compound	space group	system	functional	remark	surface formation energy [J/m^2]
Ga₃GePd₂Y₃	P-62m	(10-10) surface, 6.4-Å-thick slab	r²SCAN	-	1.4
Mg₃Pd	P6₃/mmc	(11-20) surface, 9.2-Å-thick slab	r2SCAN+SOC	doubtful: it includes the strain energy of another functional's geometry	0.9
Mo₃Ta₅	C2/m	(010) surface, 8.0-Å-thick slab	HISS	doubtful: it includes the strain energy of another functional's geometry	3.5
Br₆CsPbTl	P312	(11-20) surface, 11.3-Å-thick slab	r2SCAN+rVV10	doubtful: it includes the strain energy of another functional's geometry	0.2